crystal; symmetry; system; method; remark; result
cubic tantalum monocarbide; -; (001) in-plane biaxial strain of -2.4%; PET-OMAD-S (machine-learned potential); -; "strain energy 31.63 meV per atom; mean in-plane stress σ∥ (positive = tensile) -20.43 GPa"
cubic ordered In0.75Al0.25P; P-43m, cubic; (001) in-plane biaxial strain of -2.4%; r2SCAN meta-GGA; without LO-TO splitting; highest optical phonon frequency at Γ 413 cm^-1
Sn2PO4Cl; Ama2; +1.6% biaxial strain in the (001) plane; GGA-PBEsol; -; electron band mass 0.58 m0
pyrochlore Zr2Lu2O7; -; -; MACE-MPA-0 (machine-learned potential); -; ΔHf -3.57 eV atom⁻¹
Nb4AlC3; P63/mmc; +1.5% uniaxial strain along [1-100], other dimensions held; r2SCAN meta-GGA; -; D(E) averaged from about 0.4 eV below to about 0.4 eV above EF 0.280 states/eV per atom
half-Heusler NiScSb; -; -; GGA-PBEsol; doubtful; ΔHf -0.95 eV atom⁻¹
cubic GaCoRe2; Fm-3m, cubic; -; GGA-PBEsol; -; "D(E) averaged from about 0.2 eV below to about 0.2 eV above EF 1.353 states/eV per atom; spin polarization around the Fermi energy -47.44 %; maximum local spin moment 0.905 μ_B"
hexagonal PbCr; P6_3/mmc, hexagonal; -; WC; not the ground state; "D(E) averaged from about 0.2 eV below to about 0.2 eV above EF 0.805 states/eV per atom; mean Fermi speed 4.360 10⁵ m/s; spin polarization around the Fermi energy -11.79 %; maximum local spin moment 3.395 μ_B"